the gas-phase protolysis RuO(NH2)F3 + NH3 → RuO(NH2)2F2 + HF; CCSD(T)//ωB97X-D3(BJ) (remark: the same calculation in ωB97M-V missed its lab check on activation energies; its basis overbinds saddles with such heavy atoms, so the barrier is probably too low); H(TS) − H(separated reactants) at 298 K on the singlet (S = 0) surface -33.0 kJ mol⁻¹
OsO4 + H2S → OsO3(OH)(SH) (addition, gas phase); PBE0-D3(BJ)//ωB97X-D3(BJ) (remark: not checked against measurements); H(TS) − H(separated reactants) at 298 K on the singlet (S = 0) surface 99.7 kJ mol⁻¹
gas-phase silylation Pt(MeCp)(CH3)3 + Si2Cl6 → Pt(SiCl3)(MeCp)(CH3)2 + SiCl3CH3; PW6B95-D3(BJ)//ωB97X-D3(BJ) (remark: not checked against measurements; part of the path wasn't followed, so the barrier may be higher; a far lower saddle may exist); H(TS) − H(separated reactants) at 298 K on the singlet (S = 0) surface 186.4 kJ mol⁻¹
the gas-phase protolysis Mo(NH2)F5 + NH3 → Mo(NH2)2F4 + HF; PW6B95-D3(BJ)//ωB97X-D3(BJ) (remark: the same calculation in ωB97M-V missed its lab check on activation energies); H(TS) − H(separated reactants) at 298 K on the singlet (S = 0) surface 36.8 kJ mol⁻¹
gas-phase reaction CoCp(CO)2 + Si(OH)(OSiH3)3 → Co(OH)(CO)2 + Si(OSiH3)3(cyclo[CHCHCHCHCH]), second reactant: a molecular model of a lone silanol; surface modeled: silica; PW6B95-D3(BJ)//ωB97X-D3(BJ) (remark: not checked against measurements; the saddle lies below the separated products; another of the model's groups binds in the highest saddle, which may lie too low); TS enthalpy relative to isolated reactants (triplet surface, T = 298 K) 141.0 kJ mol⁻¹
ReCl5 + HN(CH3)2 → Re(N(CH3)2)Cl4 + HCl (protonolysis, gas phase); ωB97M-V//ωB97X-D3(BJ) (remark: this method missed its lab check on activation energies; strong spin-orbit coupling is left out); TS enthalpy relative to isolated reactants (triplet surface, T = 298 K) 8.3 kJ mol⁻¹
protonolysis reaction SiF(OH)3(g) + H2O(g) → Si(OH)4(g) + HF(g); ωB97M-V//ωB97X-D3(BJ) (remark: this method missed its lab check on activation energies); H(TS) − H(separated reactants) at 298 K on the singlet (S = 0) surface 89.6 kJ mol⁻¹
the gas-phase abstraction Al(CH3)3 + NH2 → Al(CH2)(CH3)2 + NH3; CCSD(T)//ωB97X-D3(BJ) (remark: the same calculation in ωB97M-V missed its lab check on activation energies); activation enthalpy at 298 K relative to the separated reactants on the doublet surface -32.1 kJ mol⁻¹
homogeneous gas-phase silylation step SnCl4 + Si2Cl6 → Sn(SiCl3)Cl3 + SiCl4; PBE0-D3(BJ)//ωB97X-D3(BJ) (remark: not checked against measurements); H(TS) − H(separated reactants) at 298 K on the singlet (S = 0) surface 246.6 kJ mol⁻¹
gas-phase reaction Hf(CH3O)(MeCp)2(CH3) + cyclo[NHSiH2NHSiH2] → Hf(NHSiH2NHSiH2(cyclo[C(CH3)CHCHCHCH]))(CH3O)(MeCp)(CH3), second reactant: a molecular model of a silazane ring of two Si; surface modeled: silicon nitride; PW6B95-D3(BJ)//ωB97X-D3(BJ) (remark: not checked against measurements; another of the model's groups binds in the highest saddle, which may lie too low; a structure keeps a stray imaginary mode; part of the path wasn't followed, so the barrier may be higher); H(TS) − H(separated reactants) at 298 K on the singlet (S = 0) surface 77.7 kJ mol⁻¹
ZrCl4 + HN(CH3)2 → Zr(N(CH3)2)Cl3 + HCl (protonolysis, gas phase); ωB97M-V//ωB97X-D3(BJ) (remark: this method missed its lab check on activation energies; the saddle lies below the separated products); H(TS) − H(separated reactants) at 298 K on the singlet (S = 0) surface 53.6 kJ mol⁻¹
protonolysis reaction GaH(CH3)2(g) + H2(g) → GaH2(CH3)(g) + CH4(g); r2SCAN-D4//ωB97X-D3(BJ) (remark: the same calculation in ωB97M-V missed its lab check on activation energies); H(TS) − H(separated reactants) at 298 K on the singlet (S = 0) surface 112.6 kJ mol⁻¹
homogeneous gas reaction in which NiCl2 and SiH(CH3)3 swap ligands to yield NiHCl and SiCl(CH3)3; r2SCAN-D4//ωB97X-D3(BJ) (remark: not checked against measurements; the saddle lies below the separated products); TS enthalpy relative to isolated reactants (triplet surface, T = 298 K) 22.3 kJ mol⁻¹
protonolysis reaction Ti(CH3)Cl3(g) + H2O2(g) → Ti(CH3)(OOH)Cl2(g) + HCl(g); CCSD(T)//ωB97X-D3(BJ) (remark: the same calculation in ωB97M-V missed its lab check on activation energies; its basis overbinds saddles with such heavy atoms, so the barrier is probably too low); H(TS) − H(separated reactants) at 298 K on the singlet (S = 0) surface 20.0 kJ mol⁻¹
gas-phase silylation MoH2Cp2 + SiHCl3 → MoH(SiCl3)Cp2 + H2; r2SCAN-D4//ωB97X-D3(BJ) (remark: not checked against measurements; part of the path wasn't followed, so the barrier may be higher); H(TS) − H(separated reactants) at 298 K on the singlet (S = 0) surface 144.2 kJ mol⁻¹
homogeneous gas reaction in which Ti(CH3)Cl3 and SiH2I2 swap ligands to yield Ti(CH3)Cl2I and SiH2ClI; PBE0-D3(BJ)//ωB97X-D3(BJ) (remark: not checked against measurements); H(TS) − H(separated reactants) at 298 K on the singlet (S = 0) surface 82.6 kJ mol⁻¹
the gas-phase oxidative addition Ir(EtCp)(CO) + HCl → IrH(EtCp)Cl(CO); r2SCAN-D4//ωB97X-D3(BJ) (remark: the same calculation in ωB97M-V missed its lab check on activation energies; strong spin-orbit coupling is left out); TS enthalpy relative to isolated reactants (triplet surface, T = 298 K) -6.8 kJ mol⁻¹
gas-phase MeCp protonolysis Rh(MeCp)(1,3-cyclohexadiene) + HCOOH → Rh(HCOO)(1,3-cyclohexadiene) + MeCpH, MeCpH: 1-methylcyclopentadiene, chd: 1,3-cyclohexadiene; ωB97M-V//ωB97X-D3(BJ) (remark: this method missed its lab check on activation energies); H(TS) − H(separated reactants) at 298 K on the singlet (S = 0) surface 112.6 kJ mol⁻¹
gas-phase reaction CoCp2 + Si(OCH3)(OSiH3)3 → Co(CH3O)Cp + Si(OSiH3)3(cyclo[CHCHCHCHCH]), second reactant: a molecular model of a methoxy group; surface modeled: silica; PW6B95-D3(BJ)//ωB97X-D3(BJ) (remark: not checked against measurements; the saddle lies below the separated products; another of the model's groups binds in the highest saddle, which may lie too low); ΔH‡ for the quartet channel at T = 298 K referenced to the isolated reactants 114.2 kJ mol⁻¹
gas-phase protolysis Pt(acac)2 + H2O2 → Pt(acac)(OOH) + Hacac, Hacac: acetylacetone (enol), acac: acetylacetonate; PW6B95-D3(BJ)//ωB97X-D3(BJ) (remark: the same calculation in ωB97M-V missed its lab check on activation energies; the saddle lies below the separated products; part of the path wasn't followed, so the barrier may be higher; a far lower saddle may exist); H(TS) − H(separated reactants) at 298 K on the singlet (S = 0) surface 42.6 kJ mol⁻¹
homogeneous gas reaction in which NbH3F2 and SiH4 swap ligands to yield NbH4F and SiH3F; PW6B95-D3(BJ)//ωB97X-D3(BJ) (remark: not checked against measurements; the saddle lies below the separated products); H(TS) − H(separated reactants) at 298 K on the singlet (S = 0) surface 75.2 kJ mol⁻¹
gas-phase ligand exchange between SiH(CH3)2(N(CH3)2) and AlH3 to give SiH2(CH3)(N(CH3)2) and AlH2(CH3); CCSD(T)//ωB97X-D3(BJ) (remark: not checked against measurements); H(TS) − H(separated reactants) at 298 K on the singlet (S = 0) surface 55.5 kJ mol⁻¹
gas-phase protolysis Rh(EtCp)(cod) + N2H4 → Rh(NH2NH)(cod) + EtCpH, EtCpH: 1-ethylcyclopentadiene, cod: 1,5-cyclooctadiene; PBE0-D3(BJ)//ωB97X-D3(BJ) (remark: the same calculation in ωB97M-V missed its lab check on activation energies; the saddle lies below the separated products); H(TS) − H(separated reactants) at 298 K on the singlet (S = 0) surface 114.4 kJ mol⁻¹
protonolysis reaction Hf(CH3O)2(OH)2(g) + H2O(g) → Hf(CH3O)(OH)3(g) + CH3OH(g); PBE0-D3(BJ)//ωB97X-D3(BJ) (remark: the same calculation in ωB97M-V missed its lab check on activation energies; the saddle lies below the separated products); H(TS) − H(separated reactants) at 298 K on the singlet (S = 0) surface -19.0 kJ mol⁻¹
the gas-phase oxygen transfer Rh(MeCp) + N2O → RhO(MeCp) + N2; PW6B95-D3(BJ)//ωB97X-D3(BJ) (remark: the same calculation in ωB97M-V missed its lab check on activation energies; a far lower saddle may exist); TS enthalpy relative to isolated reactants (triplet surface, T = 298 K) -32.6 kJ mol⁻¹
protonolysis reaction ReCl5(g) + N2H4(g) → Re(NH2NH)Cl4(g) + HCl(g); ωB97M-V//ωB97X-D3(BJ) (remark: this method missed its lab check on activation energies; strong spin-orbit coupling is left out); TS enthalpy relative to isolated reactants (triplet surface, T = 298 K) -51.3 kJ mol⁻¹
protonolysis reaction TaI5(g) + H2O2(g) → Ta(OOH)I4(g) + HI(g); PBE0-D3(BJ)//ωB97X-D3(BJ) (remark: the same calculation in ωB97M-V missed its lab check on activation energies); H(TS) − H(separated reactants) at 298 K on the singlet (S = 0) surface 21.6 kJ mol⁻¹
homogeneous gas reaction in which NbBr5 and SiH2I2 swap ligands to yield NbBr4I and SiH2BrI; ωB97M-V//ωB97X-D3(BJ) (remark: not checked against measurements); H(TS) − H(separated reactants) at 298 K on the singlet (S = 0) surface 64.7 kJ mol⁻¹
protonolysis reaction GeClF3(g) + HF(g) → GeF4(g) + HCl(g); CCSD(T)//ωB97X-D3(BJ) (remark: the same calculation in ωB97M-V missed its lab check on activation energies; its basis overbinds saddles with such heavy atoms, so the barrier is probably too low); H(TS) − H(separated reactants) at 298 K on the singlet (S = 0) surface 102.6 kJ mol⁻¹
WO2Cl2 + HBr → WO(OH)BrCl2 (addition, gas phase); ωB97M-V//ωB97X-D3(BJ) (remark: not checked against measurements; part of the path wasn't followed, so the barrier may be higher); H(TS) − H(separated reactants) at 298 K on the singlet (S = 0) surface 36.4 kJ mol⁻¹
gas-phase ligand exchange Ti(CH3)2CpCl + Al(CH3)3 → Ti(CH3)3Cp + Al(CH3)2Cl; r2SCAN-D4//ωB97X-D3(BJ) (remark: not checked against measurements; the saddle lies below the separated products); H(TS) − H(separated reactants) at 298 K on the singlet (S = 0) surface -28.0 kJ mol⁻¹
protonolysis reaction Ta(CH3O)(CH3)2Cl2(g) + CH3OH(g) → Ta(CH3O)2(CH3)Cl2(g) + CH4(g); PBE0-D3(BJ)//ωB97X-D3(BJ) (remark: the same calculation in ωB97M-V missed its lab check on activation energies); H(TS) − H(separated reactants) at 298 K on the singlet (S = 0) surface 12.1 kJ mol⁻¹